Calculated properties

Si3N4 (amorphous, surface NH2: 4.3 nm⁻², surface NH: 4.3 nm⁻²), etch step (*N)SiF3 + HF(g) + H2O(g) → *NH + H2O(g) + SiF4(g) (HF breaking the last Si-N back bond, with H2O as the proton's relay; once the site has reacted with 2 HF; the site also has a dative bond to *NH2), Si site, nearest neighbors before the step: F 1.61 Å, F 1.61 Å, F 1.63 Å, N 1.72 Å, N 2.15 Å, bond broken: 1.72 Å, cell area: 1.16 nm² | HSE06-D3(BJ)//r2SCAN+rVV10 with a ωB97M-V cluster correction (remark: not checked against measurements; one patch of a glass that a learned potential made; one site of one small amorphous model; the surface is metastable, as it has a lower form) | coadsorption energy E_coads of both reactant molecules (negative = bound): -1.04 eV
h-boron nitride, point defect P_B, best-case growth conditions for incorporation, μ_P = 0 eV and μ_B = -1.77 eV with the elemental standard states as zero | r2SCAN+rVV10 with HSE06 band edges (remark: an unsure finite-size correction; not checked against measurements) | E_f(q = +2, E_F = E_VBM): -0.95 eV